With r2SCAN, we obtain for Y diffusion by exchange with a vacancy in Ta<sub>2</sub>AlC (space group #194) (starting from Y on Al's site and a vacancy of Al, whose lowest pair has Y moved to Ta's site) a μ(Y) at the transition state of 0 μB, a relaxation volume ΔV<sub>rel</sub> at the transition state of 13.3 Å3, a minimum Y-Ta distance at the transition state of 2.90 Å and a minimum Y-Al distance at the transition state of 3.01 Å.